Computed values

La2CF in #166 by PET-MAD-S 1.6 (machine-learned potential) => C44 50.34 GPa
LiScSe2 in #187 by PET-MAD-S 1.6 (machine-learned potential) => C44 21.31 GPa, frequency of the highest optical mode at Γ in the computed cell 303.0 1/cm, ν (Hill average) 0.386
GaAlBiSb in #156, 1 + 1 superlattice by PET-OMat-S (machine-learned potential) => C44 20.26 GPa, frequency of the highest optical mode at Γ in the computed cell 293.3 1/cm
Ta4Nb2C3N3 in #189, 1 + 1 superlattice by PET-OMat-S (machine-learned potential) => C44 154.5 GPa
ordered CdS0.5Te0.25Se0.25 in #115, 1 + 1 superlattice by Stillinger-Weber (force field) => C44 36.11 GPa
La2MnCoGe2 in P-4m2 by SevenNet-l3i5 (machine-learned potential) => C44 9.18 GPa, frequency of the highest optical mode at Γ in the computed cell 226.4 1/cm
Pb2CSi in #115 by PET-OMAD-S (machine-learned potential) => C44 34.08 GPa, frequency of the highest optical mode at Γ in the computed cell 441.8 1/cm, ν (Hill average) 0.302, polycrystalline longitudinal sound velocity 3.533 km s⁻¹, isotropic aggregate VS 1.880 km s⁻¹, θD^el 218.0 K
Li2InAs in #123 by PET-OMAD-S (machine-learned potential) => C44 30.45 GPa, frequency of the highest optical mode at Γ in the computed cell 342.8 1/cm